DFT results

[DFT (PBEsol)] trigonal Cs6OSe2 (P-3m1): static k value = 16.6
[r2SCAN+rVV10] rhombohedral SnGeBi2Te5 (R3m) (remark: without LO-TO splitting): maximum zone-center phonon frequency (no LO-TO splitting) = 175 cm-1
[rVV10] TaVMoS6 (P3m1): second-order elastic constant C13 = 13.06 GPa, second-order elastic constant C33 = 52.79 GPa, second-order elastic constant C44 = 12.24 GPa, maximum local spin moment = 0.810 Bohr magnetons, Poisson's ratio (Voigt–Reuss–Hill average) = 0.259
[MACE-MPA-0+D3(BJ) (machine-learned potential)] I2Br (C2), +3% uniaxial strain along [010]: E_strained − E_unstrained = 0.352 meV per atom, uniaxial stress (+ tensile, − compressive) = 0.075 GPa
[HSE06 hybrid DFT] hexagonal Ti2RhPtGa2 (P-6m2), +2.4% (0001) biaxial strain: calculated band gap = 0.00 eV
[r2SCAN meta-GGA] rhombohedral Be2CdZn2S5 (R3m), at a pressure of 12 GPa (remark: without LO-TO splitting): maximum zone-center phonon frequency (no LO-TO splitting) = 700 cm-1
[r2SCAN meta-GGA] tetragonal VTa2W3 (P4/mmm), with the lattice vectors of TiTa2W3: density of states N(E) averaged over approximately EF ± 0.2 eV = 0.824 states/eV per atom, unscreened plasma energy averaged over polarisation directions = 7.171 eV, in-plane Drude plasma frequency = 7.442 eV, intraband plasma energy for polarisation parallel to the c axis = 6.595 eV, orientation-averaged ρλ product = 6.681 10⁻¹⁶ Ω m², in-plane ρ0 × λ (⊥ c) = 6.162 10⁻¹⁶ Ω m²
[HSE06 hybrid DFT] rhombohedral InGa3AlP5 (R3m): E_f = -0.50 eV per atom
[DFT (PBEsol)] tetragonal La4P3Se (I4/mmm): bulk modulus K = 80 GPa
[r2SCAN meta-GGA] monoclinic HfZnGa2 (C2/m): volume = 16.2 Å³ per atom
[r2SCAN meta-GGA] tetragonal Zr5Hg (P4/mmm), with the lattice vectors of Zr5Zn: ⟨dNN⟩ = 3.080 angstrom, Hg-site bond length averaged over the 12 nearest neighbours = 3.106 angstrom
[HSE06+BSE] Ruddlesden-Popper Ba2SnO4 (I4/mmm), -1.6% biaxial strain in the (001) plane: refractive index at λ = 589 nm from the Bethe–Salpeter equation = 2.130